Compound  Symmetry  System  Theory  Result
CaBe$_{2}$Te$_{3}$  Imm2, #44  (310) slab  r2SCAN  surface energy 0.3 J/m2
TbB2  P6/mmm  -  r2SCAN  bulk modulus 168 GPa